Computed values

Compound & Method & Remark & Result \\
\hline
Ti₀.₈Ho₀.₂O₁.₁₆N₀.₅/4H-SiC heterojunction & dielectric-dependent PBE0 & a learned potential made the glass; 4f levels left out & calculated forbidden gap width of the dielectric 3.366 eV \\
Tc(0001)/CaGa₄O₇(100) stack & r2SCAN+rVV10 & - & smallest cross-interface atomic separation 2.11 Å; dipole potential step across the interface -0.46 eV \\
Pnma Ru2Si(001) on I4/mmm Th2N2Te(102) & r2SCAN+rVV10 with HSE06 band edges & this method failed a lab check: a barrier's change between two metals on one substrate & φ_Bn 0.77 eV; φ_Bp 1.27 eV \\
crystalline Cu3Ni on amorphous Al2O3 with 4.5 O/nm² between them & r2SCAN & a learned potential made the glass; this method failed its lab check & effective work function of the metal on the dielectric 6.242 eV \\
P63/mmc MgMoN2(10-12) on C2/m Al2O3(100) & r2SCAN+rVV10 & - & W_sep 0.91 J/m2; smallest cross-interface atomic separation 1.95 Å; dipole potential step across the interface -0.12 eV \\
crystalline Ti3MoC4 on amorphous HfO2 & r2SCAN & a learned potential made the glass & work function of the separated electrode 3.813 eV; unrelaxed work of separation 1.437 J/m2 \\
BaPd(010) contact on BiGaO₃(100) & r2SCAN+rVV10 with HSE06 band edges & this method failed a lab check: a barrier's change between two metals on one substrate & φ_Bn 0.56 eV; φ_Bp 2.38 eV \\
CaWO₄(001)/Sr₂B₂O₅(001) stack & r2SCAN+rVV10 & - & W_sep 0.78 J/m2; smallest cross-interface atomic separation 2.21 Å; dipole potential step across the interface 1.23 eV \\